DFT results

Q: What does RPBE//rev-vdW-DF2 give for IrO(cod)* → Ir(cod)* + O* on the Ir(100) surface (cod: 1,5-cyclooctadiene)?
A: The energy barrier for the surface reaction from the adsorbed initial state is 0.37 eV.

Q: What does RPBE give for diffusion of the pair of substitutional P and a vacancy on Al sites along the (211) twin boundary in θ-CuAl2 (remark: not checked against measurements; a lower path may exist)?
A: The migration barrier Em, [01-1] direction is 0.91 eV, the in-plane hopping barrier perpendicular to [01-1] is 0.91 eV, the lowest activation energy for migration along the boundary minus that in the bulk is 0.10 eV and the migration barrier in the easiest direction minus the bulk's, plus the segregation energy is -0.50 eV.

Q: What does r2SCAN+rVV10 give for the band of the bend of OH bonded to three Mg (the highest in wavenumber of 4 such; one mode per cell) at the reacting site after the step O-H* + Hf(NMe2)4 → O-Hf(NMe2)3* + HNMe2 on MgO(111) surface carrying 13.1 bridging OH groups per nm² (0.9 nm² per periodic cell) (remark: such values missed their lab check in r2SCAN+rVV10; the product may have lower forms)?
A: The harmonic frequency is 888 cm⁻¹ and the harmonic vibrational frequency upon H-to-D isotopic substitution is 652 cm⁻¹.

Task: estimate the DD-PBE0 on HSE06 geometries result for a native O interstitial complexed with a Zr substitutional on Y (Oᵢ–Zr_{Y}) in bixbyite yttria (charge 0, spin 1/2, on the Y site with 6 O at a mean 2.28 Å, about C1 symmetry, nucleus: Zr with 7 O at 2.12 to 2.25 Å, part of the defect, 2.12 Å from the atom with the most spin) (remark: this charge is never the stable one).
Answer: net spin within the atom's Voronoi cell -0.017 electrons

Q: What does r2SCAN-D4/SMD//B3LYP-D4 give for Si–N bond cleavage by aqueous HF₂⁻ in the silicon nitride cluster model SiF₃-N(SiH₃)₂ (4 additional explicit water molecules, 1 M etchant, associative mechanism) (remark: this method missed its lab check; the change with temperature is unreliable; ωB97M-V's Si-N barriers are far below those from measured etch rates)?
A: The log10(k_Eyring/s⁻¹) per bond at 80 °C with 1 mol/L etchant is 7.7.

Q: What does HSE give for O vacancy in amorphous Sn–Zn–O with a cation ratio Sn:Zn of 2:1 (per-site values, averaged) (remark: a learned potential made the glass; not checked against measurements; the RPA puts such levels lower in energy; some of its traps are shallow in r2SCAN, and may ionise in a larger cell)?
A: The Ec − ε(2+/0) is -0.43 eV, the +2/0 defect level depth below the conduction band edge (positive = below EC), after any hop to a lower-energy site in each charge state is -0.61 eV and the ε(+2/0) referenced downward from E_CBM, both charge states constrained to one site is -0.14 eV.

Q: What does ωB97M-V//r2SCAN+rVV10 give for the ligand transfer F* + BBr3 → Br* + BFBr2, which hands Br to a top Al atom (originally bonded to 6 F) on (01-12) surface of α-AlF₃ at its hexacoordinate site (1.92 nm² slab cell) (remark: not checked against measurements)?
A: The energy of the lowest-energy bound state located relative to the separated reactants is -1.62 eV and the reaction energy from the deepest bound state found to the separated products is 1.24 eV.

Task: estimate the harmonic transition-state theory on rev-vdW-DF2 result for the reaction RhF6* → RhF5* + F* on Si-terminated MnP-type RhSi(011) (axes b < a < c) precovered with 7.6 CH3 per nm² (slab cell with a surface area of 1.58 nm²) (remark: this method missed its lab check on clean surfaces' barriers; the layer rearranges into a higher form than its reference, and a lower one may exist; the search may have missed a lower arrangement of the layer; any barrier to entering the layer is left out; may be too fast, as any rise to the separated fragments isn't counted).
Answer: log10 of the probability of reaction per impinging gas molecule at 300 °C, provided the layer does not block it 0.0

Q: What does r2SCAN on HSE06 geometries give for H at an interstitial site complexed with a Hf substitutional on Al (Hᵢ–Hf_{Al}) in α-aluminum oxide (charge -1, spin 1/2, about C1 symmetry, nucleus: O with 3 Al at 1.83 to 1.88 Å and 1 Hf at 2.07 Å, 2.07 Å from the atom with the most spin) (remark: in a test radical the isotropic part was over 25% off the all-electron value)?
A: The ¹⁷O isotropic hyperfine coupling constant is -6.71 MHz and the ¹⁷O dipolar hyperfine coupling T (A∥ = a_iso + 2T) is -6.02 MHz.

Task: estimate the r²SCAN result for interfacial Cu at coincident Rh(111)/TiN(001) (ground-state solute site, one solute per 1.00 nm² of interface, lattice-matched at 16:11 surface cells with a 4.3° twist, TiN strained by 2.4% and -0.8%) (remark: an idealized interface, with no sites tried inside the TiN).
Answer: shortest Cu–Rh interatomic distance involving the solute 2.61 Å, Bader partial charge of the Cu impurity atom 0.24 e, Hirshfeld magnetic moment of the Cu solute 0.00 Bohr magnetons and Voronoi atomic volume of segregated Cu 13.4 Å³

Task: estimate the B3LYP-D4/C-PCM with no outer waters result for the aqueous [VOF₃(OH)]²⁻ ion (distorted trigonal bipyramidal, doublet).
Answer: largest harmonic vibrational wave number ν̃ 3788 cm⁻¹

Task: estimate the r²SCAN result for a Zn atom (bonded to 3 O; to 5 O without the defect; 1.85 Å from the defect) at an O vacancy holding one H (charge -1; as H on metal; the missing O was bonded to 1 In and 3 Zn; nearest metals In at 1.7 Å, Zn at 1.9 Å, Zn at 2.0 Å, Zn at 2.2 Å and Zn at 3.1 Å) in amorphous oxide of In and Zn in the atomic ratio 1:3 (remark: such values missed their lab check; a learned potential made the glass; it may ionize in a larger cell; metals trap two of the electrons, and in HSE06 such forms are almost never as stable as charge +1).
Answer: ⁶⁷Zn NQCC (C_Q) 8.3 MHz and electric field gradient asymmetry parameter 0.89

Q: What does LDA give for monoclinic Hf₀.₅Zr₀.₅O₂, space group P21/c, doped with aluminum (6.25% of cation sites) and containing 1.56% compensating oxygen vacancies (εxx = εyy = +1% referred to the polar phase's (001) plane, this phase's own lowest-energy orientation, one SQS realization, Hf₁₅Zr₁₅Al₂O₆₃) (remark: not checked against measurements)?
A: The energy relative to the polar o-phase (Pca2_1) film is -35.7 meV per formula unit.

Task: estimate the r²SCAN result for an O atom (bonded to 2 In and 1 Zn; 2.89 Å from the defect) at an O vacancy holding one H (charge +1; as H on metal; the missing O was bonded to 4 In; nearest metals In at 1.9 Å, In at 2.4 Å, In at 2.4 Å, In at 2.8 Å and Zn at 3.5 Å) in amorphous oxide of In and Zn in the atomic ratio 2:1 (remark: such values missed their lab check; a learned potential made the glass).
Answer: C_Q (e²qQ/h) of ¹⁷O 5.36 MHz and electric field gradient asymmetry parameter 0.64

Q: What does r2SCAN+rVV10 give for hexafluorobutadiene adsorbed on aminated monoclinic HfO2(001), with 3.8 bridging NH2 and 3.8 bridging OH per nm² (molecular adsorption, coverage 0.95 nm⁻²) (remark: the surface is metastable, as it has a lower form; at best metastable, as a reacted form is lower in r2SCAN+rVV10)?
A: The closest bonding distance of adsorbate F to surface Hf is 2.80 Å and the largest Δd(C-F) on adsorption is 0.019 Å.

Q: What does r2SCAN-D4//ωB97X-D3(BJ) give for the gas-phase ligand exchange Al(CH3)2Cl + Al(N(CH3)2)3 → Al(N(CH3)2)(CH3)2 + Al(N(CH3)2)2Cl (remark: not checked against measurements)?
A: The H(products) − H(reactants) at 298 K is -7.8 kJ mol⁻¹.

Task: estimate the PBEsol on HSE06 geometries result for a Ga substitutional on Si complexed with C on the Si site (Ga_{Si}–C_{Si}) in 4H-silicon carbide (P6₃mc, hexagonal) (4H polytype, charge 0, spin 1/2, on the hexagonal site of Si and the quasi-cubic site of Si, about Cs symmetry, nucleus: C with 4 C at 1.59 to 1.68 Å, part of the defect, 1.59 Å from the atom with the most spin).
Answer: carbon-13 contact hyperfine coupling -9.30 MHz, axial component b of the carbon-13 hyperfine tensor (A∥ = a + 2b) 1.00 MHz and net spin within the atom's Voronoi cell 0.004 electrons

Q: What does r2SCAN molecular dynamics give for one impact of a neutral 25 eV Kr atom on bare Cu(111) (incident along the normal, on a line that passes 0.71 Å from Cu at the top and 1.90 Å from Cu at the top, slab at 0 K, depths below the host's highest atom, negative above it) (remark: one trajectory, not a mean)?
A: The E_kin of the projectile at 54.4 fs is 2.61 eV, the E_kin of the projectile at 95.3 fs is 0.35 eV, the E_kin of the projectile at 175.7 fs is 1.25 eV, the E_kin of the projectile at 247.4 fs is 1.35 eV, the E_kin of the projectile at 285.3 fs is 1.35 eV and the E_kin of the projectile at 355.7 fs is 1.32 eV.

Task: estimate the RPBE result for an ordered alloy with copper at a site fraction x = 1/16 on the molybdenum sublattice of molybdenum (Mo) (Im-3m, cubic) (neutral Mo₁₅Cu supercell, space group Pm-3m, uniaxial tension along [100], transverse stresses relaxed).
Answer: true stress at 1% tensile strain 2.94 GPa, true stress at 2.5% tensile strain 7.00 GPa, true stress at 5% tensile strain 12.9 GPa, true stress at 7.5% tensile strain 17.6 GPa, true stress at 10% tensile strain 20.7 GPa and true stress at 11.2% tensile strain 21.5 GPa

Q: What does HSE06 on r2SCAN geometries give for an additional tin atom in an amorphous Si-rich SiN:H matrix with 13 atomic percent hydrogen (ground-state site in each structural model, averaged over models) (remark: not checked against measurements; the glass is a bond-switching model; a charge between them is left out, as it didn't stay on the guest; inside a band)?
A: The ε(4+/2+) − Ev is -0.31 eV.

Q: What does rev-vdW-DF2 give for Si/Ti-terminated Ti₅Si₃(0001) with one Ti atom 0.2 Å below the surface replaced by Pt (remark: this method missed its lab check on pure metals)?
A: The energy to replace one titanium atom with platinum using the elemental solids as reservoirs is -0.98 eV and the segregation energy E_seg with respect to the same type of site at a depth of 5.1 Å (negative if this site is favoured) is -1.30 eV.

Task: estimate the r²SCAN result for an In atom (neighbours O at 2.08, 2.09, 2.11, 2.16 and 2.29 Å; nearest metal Ga at 3.00 Å; 2.31 Å from the defect) at an O vacancy (charge +2; the missing O was bonded to 2 In and 2 Ga; nearest metals Ga at 2.1 Å, In at 2.3 Å, Ga at 2.4 Å, In at 2.7 Å and Ga at 3.3 Å) in a-InGaZnO (In:Ga:Zn = 2:3:1) (remark: not checked against measurements; a learned potential made the glass; without the cell's charged background, about 0.2 eV higher per unit of positive charge; with the core hole its sign may differ).
Answer: In 1s binding energy shift without final-state effects, relative to the In average in the defect-free film 0.44 eV and initial-state In 1s core-level binding energy shift relative to the same atom in the defect-free structure 0.68 eV

Q: What does HSE06 on r2SCAN geometries give for diamond (Fd-3m) with As on 3.12% of the C sites (5.5×10²¹ cm⁻³) (periodic array of neutral dopants, at the undoped r2SCAN lattice, no spin-orbit coupling) (remark: not checked against measurements)?
A: The VBM shift upon doping, with host-core alignment is 0.006 eV, the valence-band-edge spectral weight after doping is 95 %, the percentage contribution of arsenic to the valence band maximum (VBM) is 5.0 %, the doping-induced conduction band edge shift (aligned at the host cores) is -0.471 eV, the conduction-band-edge spectral weight after doping is 95 % and the As-projected weight of the conduction-band edge is 15 %.

Task: estimate the PW6B95-D3(BJ)//ωB97X-D3(BJ) result for an intermediate of the gas-phase ligand exchange W((CH3)3CN)2(N(CH3)2)2 + AlH3 → WH((CH3)3CN)2(N(CH3)2) + AlH2(N(CH3)2) (singlet, with both the old and the new bonds) (remark: not checked against measurements).
Answer: relative enthalpy at 298 K (vs. separated reactants) -139.3 kJ mol⁻¹